formula & case & functional & remark & Arrhenius activation energy at 250 °C, relative to the adsorbed state [eV] & log10 of the forward rate constant from the adsorbed state (s⁻¹) at 250 °C & base-10 logarithm of the reverse rate coefficient in s⁻¹ at 250 °C & log10 of the reactive sticking coefficient at 250 °C \\
\hline
α-cristobalite SiO2(101) with 4.9 NH2 per nm² & reaction N-H* + SiMe3(NMe2) → N-SiMe3* + HNMe2 (SiMe3(NMe2) = (dimethylamino)trimethylsilane), 1.63 nm² cell, gas at 10 Pa & transition-state theory on ωB97M-V//r²SCAN+rVV10 & r2SCAN+rVV10 missed its lab check on sticking probabilities; the slab has a lower form; the surface is metastable, as it has a lower form & 1.35 & -2.6 & -4.5 & -14.2 \\